* La2Ru2Zn3 [C2/m]: r²SCAN highest phonon energy 32 meV
* D019 Ni3Sn: PBEsol + spin-orbit coupling highest phonon energy 34 meV
* hexagonal YPdAl [P-62m]: r²SCAN highest phonon energy 35 meV
* Sr2NiCuSb2 [P-6m2]: r²SCAN highest phonon energy 26 meV
* ScPdZn [Cmcm]: r²SCAN highest phonon energy 30 meV
* Ba4PdZn3 [Pmm2]: r²SCAN highest phonon energy 17 meV
* Pd2Si [Pnma]: r²SCAN highest phonon energy 52 meV
* Sc2Rh3In [P-3m1]: r²SCAN highest phonon energy 38 meV
* Nb3Ga2 [P4/mbm]: r²SCAN highest phonon energy 39 meV
* Hf2TiN [Immm]: r²SCAN highest phonon energy 78 meV
* fluorite-type PtGa2 [Fm-3m]: PBEsol + spin-orbit coupling highest phonon energy 25 meV
* La5Ru2 [C2/c]: r²SCAN highest phonon energy 18 meV
* ErNi2P2 [I4/mmm]: r²SCAN highest phonon energy 52 meV
* La3Ni4Ga2 [C2/m]: r²SCAN highest phonon energy 32 meV
* TaIrGa [P-62m]: PBEsol + spin-orbit coupling highest phonon energy 30 meV
* Ni8Ge2B3 [Pmmn]: PBEsol highest phonon energy 95 meV